Calculated properties

3C-silicon carbide, P_Si–V_C pair, 3C polytype, charge 0, spin 1/2, about Cs symmetry, nucleus: Si with 3 C at 1.87 to 1.89 Å, with the most spin | PBEsol on HSE06 geometries (remark: another electronic state than HSE06's; the isotropic part lacks core polarization) | ²⁹Si isotropic hyperfine coupling constant -77.5 MHz | ²⁹Si anisotropic HFCC A_aniso (A∥ = A_iso + 2A_aniso) -10.3 MHz
silicon-I, Pt_Si–Sn_Si pair, charge -1, spin 1/2, about C1 symmetry, nucleus: Si with 4 Si at 2.36 to 2.37 Å, 3.83 Å from the atom with the most spin, mean of 2 alike | r2SCAN on HSE06 geometries (remark: sensitive to the k-mesh; rough, as it's sensitive to the k-mesh; the isotropic part lacks core polarization) | ²⁹Si isotropic hyperfine coupling constant -36.9 MHz | ²⁹Si anisotropic HFCC A_aniso (A∥ = A_iso + 2A_aniso) -3.44 MHz
zincblende SiGe, Mn_Si, an ordered alloy, charge +1, spin 1, about Td symmetry, nucleus: Si with 4 Ge at 2.39 to 2.41 Å, 3.94 Å from the atom with the most spin, mean of 12 alike | PBEsol on HSE06 geometries (remark: may be spin-contaminated; the isotropic part lacks core polarization) | ²⁹Si isotropic hyperfine coupling constant -7.02 MHz | ²⁹Si anisotropic HFCC A_aniso (A∥ = A_iso + 2A_aniso) 0.33 MHz
monoclinic hafnium oxide (P2₁/c), Si_Hf–W_Hf pair, charge -1, spin 1/2, about C1 symmetry, nucleus: Si with 3 O at 1.67 to 1.70 Å, part of the defect, 4.2 Å from the atom with the most spin | hybrid DFT (HSE06) (remark: may be spin-contaminated; the isotropic part lacks core polarization) | ²⁹Si isotropic hyperfine coupling constant 1749 MHz | ²⁹Si anisotropic HFCC A_aniso (A∥ = A_iso + 2A_aniso) 59.3 MHz
α-quartz silica, S_O–V_O pair, charge -1, spin 1/2, about C1 symmetry, nucleus: Si with 4 O at 1.58 to 1.62 Å, 5.18 Å from the atom with the most spin | DD-PBE0 on HSE06 geometries (remark: a lower, rearranged state exists; the isotropic part lacks core polarization) | ²⁹Si isotropic hyperfine coupling constant -15.4 MHz | ²⁹Si anisotropic HFCC A_aniso (A∥ = A_iso + 2A_aniso) -1.26 MHz
disilicon dinitride oxide (Cmc2₁), Al_Si–B_Si pair, charge -1, spin 1/2, about C1 symmetry, nucleus: Si with 1 O at 1.62 Å and 3 N at 1.70 to 1.77 Å, 1.77 Å from the atom with the most spin | PBEsol on HSE06 geometries (remark: the isotropic part lacks core polarization) | ²⁹Si isotropic hyperfine coupling constant 23.0 MHz | ²⁹Si anisotropic HFCC A_aniso (A∥ = A_iso + 2A_aniso) 0.36 MHz
beta-silicon nitride (P6₃/m), C_N–Mg_Si pair, charge 0, spin 1/2, on the N site with 3 Si at a mean 1.73 Å, about C1 symmetry, nucleus: Si with 3 N at 1.71 to 1.73 Å and 1 C at 1.91 Å, 1.91 Å from the atom with the most spin, the higher in isotropic coupling's size of 2 such | DD-PBE0 on HSE06 geometries (remark: the isotropic part lacks core polarization) | ²⁹Si isotropic hyperfine coupling constant 30.2 MHz | ²⁹Si anisotropic HFCC A_aniso (A∥ = A_iso + 2A_aniso) -1.95 MHz